{"formula": "reaction Al(acac)Cl* → AlCl* + acac* on Al-terminated NiAl(100)", "case": "acac: acetylacetonate", "xc": "rev-vdW-DF2", "remark": "the saddle has no imaginary mode on a rigid slab", "Al-O distance in the transition state (breaking bond) [Å]": 2.73, "net Bader charge on the adsorbate in the transition state [e]": -2.84, "zero-point correction to the forward barrier [eV]": 0.00}
{"formula": "reaction Al(acac)I2* → AlI2* + acac* on Al/Cu-terminated η2-CuAl(001) (axes b < c < a)", "case": "acac: acetylacetonate", "xc": "rev-vdW-DF2", "Al-O distance in the transition state (breaking bond) [Å]": 2.96, "magnitude of the transition state's imaginary frequency (rigid slab) [cm-1]": 45, "net Bader charge on the adsorbate in the transition state [e]": -0.95, "zero-point correction to the forward barrier [eV]": -0.01}